DFT results

WMoS4 (P-6m2)
functional: G0W0@r²SCAN
least direct gap by G0W0 from r2SCAN: 1.97 eV
excess of the least direct gap over the band gap by G0W0 from r2SCAN: 0.60 eV
expt.: Mo0.5W0.5S2 (alloy, P63/mmc): smallest direct gap 1.86 eV (300 K, A exciton transition energy, exciton binding not added)

LiCuMgTe2 (P3m1)
functional: PBE
volume: 23 Å³ per atom

HoIrGe₂ (Immm)
functional: PBEsol, quasi-harmonic to first order
mean linear thermal expansion from 300 to 1000 K by PBEsol: 8.9 10⁻⁶/K
mean linear thermal expansion at 300 K by PBEsol: 8.5 10⁻⁶/K
mean Grüneisen parameter at 300 K by PBEsol: 1.61
thermal pressure coefficient at 300 K by PBEsol: 3.46 MPa/K

ThPaPt₄ (I4mm)
functional: PBEsol
phonon-limited resistivity at 300 K: 7 μΩ cm